First-principles data

With an independent-particle absorption spectrum (r2SCAN, shifted to HSE06's gap), we obtain for Ca4CdO5 (P4/nmm) an electronic contribution to the relative permittivity at the independent-particle level of 3.66, a static birefringence Δn (IPA) of 0.002, a static refractive index in the independent-particle approximation of 1.91, a V-number of 25.9, a polarization-dependent absorption edge shift of 0.16 eV and a calculated optical absorption edge minus bandgap of 0.56 eV.
Calculations on LuIn₄P₅S₂₀ (C2) with r2SCAN+rVV10, for one domain at 0 K yield an abs(d33) of 0.0 pC/N.